Computed values

HSE06 ΔSCF on r2SCAN+rVV10 geometries gives a surface Zn atom (bonded to F and 2 O, and to Cl of the adsorbate; 1.0 Å below the adsorbate-free surface's top heavy atom) beside reacted BCl3 (split into BCl2 (on O) and Cl (on Zn)) on ZnO(10-10) (wurtzite), fluorinated, 11.9 F per square nanometre (at a coverage of 0.75/nm²) (remark: its lab check passed, but had no case like this; the surface is metastable, as it has a lower form; its calibration, in a metal, may not carry over; other products may be lower) a Zn 2p3/2 core ionization energy (relative to the vacuum level of the surface with no adsorbate, calibrated using one experimental peak) of 1029.01 eV.